At the r2SCAN+rVV10 level, a sheet of WSSe (space group Cm) (1 layer) (remark: doubtful) shows an ionization potential of 5.99 eV.